First-principles data

## monoclinic indium iridium chloride InIrCl<sub>6</sub> (C2, No. 5)
r2SCAN+rVV10 results
monolayer electron affinity: 4.01 eV
geometric thickness of one layer (without vdW radii): 2.72 angstrom
bulk layer spacing d: 5.74 angstrom
closest interlayer contact distance: 3.56 angstrom

## triclinic HgSb<sub>2</sub>F<sub>12</sub> (P-1, No. 2)
r2SCAN+rVV10 results
monolayer electron affinity: 7.12 eV
geometric thickness of one layer (without vdW radii): 7.58 angstrom
bulk layer spacing d: 8.30 angstrom
closest interlayer contact distance: 2.81 angstrom

## orthorhombic Tl<sub>2</sub>TeOF<sub>4</sub> (Cmcm, No. 63)
r2SCAN+rVV10 results
monolayer electron affinity: 1.60 eV
geometric thickness of one layer (without vdW radii): 4.75 angstrom
bulk layer spacing d: 6.62 angstrom
closest interlayer contact distance: 3.04 angstrom

## hexagonal aluminum monotelluride (P-6m2, No. 187)
r2SCAN+rVV10 results
monolayer electron affinity: 3.49 eV
geometric thickness of one layer (without vdW radii): 5.09 angstrom
monolayer strain on release from the crystal: 0.0 %
bulk layer spacing d: 8.67 angstrom
closest interlayer contact distance: 4.28 angstrom

## tetragonal Ca<sub>3</sub>Cu<sub>2</sub>O<sub>4</sub>I<sub>2</sub> (I4/mmm, No. 139)
r2SCAN+rVV10 results
monolayer electron affinity: 5.76 eV
geometric thickness of one layer (without vdW radii): 9.57 angstrom
monolayer strain on release from the crystal: 0.0 %
bulk layer spacing d: 12.81 angstrom
closest interlayer contact distance: 4.25 angstrom

## monoclinic ordered Sr<sub>0.5</sub>Ca<sub>0.5</sub>Br<sub>2</sub> (P2/m, No. 10)
r2SCAN+rVV10 results
monolayer electron affinity: 2.35 eV
geometric thickness of one layer (without vdW radii): 3.18 angstrom
monolayer strain on release from the crystal: 0.0 %
bulk layer spacing d: 6.22 angstrom
closest interlayer contact distance: 3.90 angstrom

## orthorhombic gold aluminum sulfide AuAlS<sub>2</sub> (Ibam, No. 72)
r2SCAN+rVV10 results
monolayer electron affinity: 2.96 eV
geometric thickness of one layer (without vdW radii): 2.55 angstrom
bulk layer spacing d: 4.47 angstrom
closest interlayer contact distance: 3.45 angstrom